DFT results

Within HSE06@PBE, cubic Cs2NaYBr6 (space group Fm-3m) (on the lattice of Cs2NaYCl6) is found to have a computed minimum direct band gap of 5.496 eV. scheelite-type BaWO4 (+3.6% shear strain between [110] and [001]) was studied in DFT (LDA), where its computed minimum direct band gap equals 4.779 eV. Within LC-ωPBE, rhombohedral SnZnS2 (space group R3m) (+1.5% biaxial strain in the (0001) plane) is found to have a computed minimum direct band gap of 5.947 eV. Ca2TeCl2 (space group P-3m1) (on the lattice of Sr2TeCl2) was studied in DFT (LDA), where its computed minimum direct band gap equals 2.552 eV.